formula	space group	case	method	remark	result
La4As3	I-43d	As and La on each other's sites, charge: 0	r2SCAN+rVV10	-	energy cost of swapping two nearby atoms 5.18 eV
CdPdF₆	R3̄, #148	cadmium on the palladium site	HSE06	further charges may be stable	(0/−1) acceptor level above the valence band 1.44 eV; (0/−1) acceptor level below the conduction band 2.64 eV; (−1/−2) double acceptor level above the valence band 2.62 eV; (−1/−2) double acceptor level below the conduction band 1.46 eV
(110)-oriented BaSn₂O₃ surface	C2/c, #15	outermost layer O, subsurface 2 Sn, O and Ba₂O₂	r²SCAN	-	empty surface state depth below E_C 0.17 eV; half the trace of the surface stress tensor (tensile positive) -0.2 N/m
ordered Hf₀.₇₅Ti₀.₂₅O₂	P1̄, #2	interstitial oxygen	r2SCAN with HSE06 band edges	-	zero-phonon line (ZPL) for hole capture at q = -1 2.45 eV; lattice relaxation energy for hole capture by the -1 charge state 2.00 eV
monoclinic zirconium(IV) oxide	P2₁/c, #14	hafnium–hafnium defect pair (Hf(Zr)–Hf(Zr))	HSE06	shallow levels aren't counted	only stable charge state 0 e
KNa₂P₃O₉	P1̄, #2	potassium-site barium, Δμ at the growth limit of lowest defect ΔH_f	r2SCAN with HSE06 band edges	further charges may be stable	formation energy in the +1 charge state with the Fermi level at the valence band maximum -3.09 eV
Ba₂YGaTe₅	Cmc2₁, #36	small hole polaron	r2SCAN+rVV10	no self-trapped carrier was found	polaron binding energy 0.00 eV
olivine-type Mg₂GeS₄	-	magnesium-site lithium, 4c site at fractional coordinates (0.23, 0.25, 0.5), growth optimized for forming this defect	r2SCAN with HSE06 band edges	further charges may be stable	formation energy in the +1 charge state with the Fermi level at the valence band maximum 0.47 eV; formation energy in the -1 charge state with the Fermi level at the valence band maximum 1.90 eV
Mg₃TeSe₂	Cc, #9	tellurium vacancy, Δμ at the growth limit of lowest defect ΔH_f	r2SCAN+rVV10 with HSE06 band edges	further charges may be stable	formation energy in the +2 charge state with the Fermi level at the valence band maximum -1.54 eV; formation energy in the +1 charge state with the Fermi level at the valence band maximum 0.24 eV; formation energy in the 0 charge state with the Fermi level at the valence band maximum 1.91 eV; formation energy in the -1 charge state with the Fermi level at the valence band maximum 5.01 eV; formation energy in the -2 charge state with the Fermi level at the valence band maximum 8.75 eV
PtN₂S₂	C2/m, #12	nitrogen-site carbon, at the chemical potentials of the host's decomposition phases	r2SCAN+rVV10 with HSE06 band edges	-	formation energy with the Fermi level at midgap 2.83 eV
(100)-oriented Ti₆Ir₇Al₁₆ surface	Fm3̄m, #225	outermost layer 4 Al, subsurface Ti	r²SCAN	-	work function φ 4.20 eV
rock-salt YN	Fm-3m	Ni on Y's site, in the growth that favours it most	r2SCAN with HSE06 band edges	-	formation energy in the -1 charge state with the Fermi level at the valence band maximum 4.18 eV; formation energy in the -2 charge state with the Fermi level at the valence band maximum 6.13 eV
HfZrO4	Pc	Y on Zr's site next to a vacancy of O, an ordered alloy	HSE06	-	(−1/−3) transition level above the valence band 5.28 eV; (−1/−3) transition level below the conduction band 0.31 eV
ordered zinc-blende Si₀.₅Ge₀.₅	-	diffusion of interstitial beryllium, doubly positive	HSE06	-	3D migration barrier 0.06 eV
lanthanum oxyselenide	P3̄m1, #164	selenium-site fluorine, Δμ at the growth limit of lowest defect ΔH_f	r2SCAN with HSE06 band edges	further charges may be stable	formation energy in the +1 charge state with the Fermi level at the valence band maximum -2.27 eV; formation energy in the -1 charge state with the Fermi level at the valence band maximum 4.64 eV
TlNiO3	Pnma	(100) surface, ending in 2 O over TlO	r²SCAN	-	magnetic moment within the atomic spheres of the uppermost Ni atoms 0.92 μ_B